## GeSi9 (Cm, monoclinic), uniaxial strain ε = +2% along [010]
LAK results
hole effective mass (harmonic mean over directions): 0.225 m_0

## rock-salt tin(II) telluride, uniaxial strain ε = +1.6% along [110]
r²SCAN results
mass per unit volume: 6.286 g/cc
mean nearest-neighbour (NN) spacing: 3.185 angstrom
minimum distance from Sn to its nearest neighbors: 3.185 angstrom
maximum distance from Sn to its first-shell neighbors: 3.197 angstrom
mean transverse normal strain: -0.579 %
lab value: unstrained SnTe (rock salt, Fm-3m): density 6.4 g/cm³ (300 K)